DD-r²SCANH gives monoclinic ScOF an Eg^dir − Eg (DD-r2SCANH) of 0.14 eV.

DD-r²SCANH with spin-orbit coupling predicts that AgMg2GaTe4 in I-42m, tetragonal has an Eg^dir − Eg (DD-r2SCANH) of 0.00 eV.

DD-r²SCANH with spin-orbit coupling predicts that ZnGa2GeN4 in I-42m has an Eg^dir − Eg (DD-r2SCANH) of 0.00 eV.

DD-r²SCANH gives CaTi3O7 in Pnma, orthorhombic an Eg^dir − Eg (DD-r2SCANH) of 0.00 eV.

DD-r²SCANH predicts that orthorhombic perovskite PrGaO3 (remark: 4f levels left out) has an Eg^dir − Eg (DD-r2SCANH) of 0.04 eV.

DD-r²SCANH with spin-orbit coupling gives delafossite CuInO2 in R-3m, rhombohedral an Eg^dir − Eg (DD-r2SCANH) of 0.93 eV.

DD-r²SCANH predicts that BeAl2SiN4 in Pc, monoclinic has an Eg^dir − Eg (DD-r2SCANH) of 0.12 eV.

DD-r²SCANH with spin-orbit coupling gives Pb2OSe in C2/c, monoclinic an Eg^dir − Eg (DD-r2SCANH) of 0.18 eV.

DD-r²SCANH gives TbSF in P4/nmm, tetragonal (remark: 4f levels left out) an Eg^dir − Eg (DD-r2SCANH) of 0.00 eV.

DD-r²SCANH with spin-orbit coupling predicts that ordered In0.5Al0.5Sb in P-4m2, tetragonal has an Eg^dir − Eg (DD-r2SCANH) of 0.02 eV.

DD-r²SCANH with spin-orbit coupling predicts that La2Pd2O5 in P42/m, tetragonal has an Eg^dir − Eg (DD-r2SCANH) of 0.09 eV.

DD-r²SCANH with spin-orbit coupling predicts that chalcopyrite ZnGeP2 in I-42d, tetragonal has an Eg^dir − Eg (DD-r2SCANH) of 0.18 eV.

DD-r²SCANH with spin-orbit coupling gives Y3ScO6 in Ia-3, cubic an Eg^dir − Eg (DD-r2SCANH) of 0.00 eV.

DD-r²SCANH with spin-orbit coupling gives ullmannite-type BiIrSe an Eg^dir − Eg (DD-r2SCANH) of 0.44 eV.

DD-r²SCANH gives polar Dion–Jacobson phase CsNdNb2O7 (remark: 4f levels left out) an Eg^dir − Eg (DD-r2SCANH) of 0.05 eV.

DD-r²SCANH with spin-orbit coupling predicts that sulvanite Cu3TaS4 has an Eg^dir − Eg (DD-r2SCANH) of 0.53 eV.